Simulation summary

## BaMg7O8 (P-6m2)
AM05 results
remark: doubtful: the cell and its end members may not have kept one structure
E_mix (ref. BaO and MgO, both P63/mmc): 217.5 meV per atom